DFT results

With PBEsol+DMFT, we obtain for NiNbSi in Pnma a long-time d-shell moment in the paramagnet (maximum over sites) of 0.118 μ_B, a maximum instantaneous local moment of a d shell of 1.725 μ_B and a quasiparticle mass enhancement factor m*/m_b of 1.187. Calculations on VPt2S6 in P-3m1 (at 8 GPa) with PBEsol+DMFT yield a long-time d-shell moment in the paramagnet (maximum over sites) of 1.153 μ_B, a maximum instantaneous local moment of a d shell of 2.050 μ_B and a quasiparticle mass enhancement factor m*/m_b of 2.021. With PBEsol+DMFT, we obtain for WNbS4 in P-6m2 a long-time d-shell moment in the paramagnet (maximum over sites) of 0.233 μ_B, a maximum instantaneous local moment of a d shell of 1.690 μ_B and a quasiparticle mass enhancement factor m*/m_b of 1.135. With PBEsol+DMFT, we obtain for CrCo3 in I4/mmm (-1% biaxial strain in the (001) plane) a long-time d-shell moment in the paramagnet (maximum over sites) of 0.449 μ_B, a maximum instantaneous local moment of a d shell of 2.051 μ_B and a quasiparticle mass enhancement factor m*/m_b of 1.618. With PBEsol+DMFT, we obtain for Ti2TaNbC3 in Cm a long-time d-shell moment in the paramagnet (maximum over sites) of 0.043 μ_B, a maximum instantaneous local moment of a d shell of 1.675 μ_B and a quasiparticle mass enhancement factor m*/m_b of 1.057. With PBEsol+DMFT, we obtain for Y3CuO6 in P-1 a long-time d-shell moment in the paramagnet (maximum over sites) of 0.000 μ_B and a maximum instantaneous local moment of a d shell of 0.815 μ_B. With PBEsol+DMFT, we obtain for MgNi₇ in Fm-3m a long-time d-shell moment in the paramagnet (maximum over sites) of 0.263 μ_B, a maximum instantaneous local moment of a d shell of 1.029 μ_B and a quasiparticle mass enhancement factor m*/m_b of 2.141. With PBEsol+DMFT, we obtain for Mn₂VTiS₈ in P1 a long-time d-shell moment in the paramagnet (maximum over sites) of 2.914 μ_B and a maximum instantaneous local moment of a d shell of 3.185 μ_B.